Compound	Case	Method	Remark	Activation energy (Ea) relative to the adsorbed reactant state [eV]
reaction Ru(C2H5)Cp(CO)2* → RuCp(CO)2* + C2H5* on Ru(0001) precovered with 10.1 O per nm²	supercell area of 1.59 nm²	RPBE//rev-vdW-DF2	the reactant is unbound in this method, so this means little; the top lies below the separated reactants or products	-0.17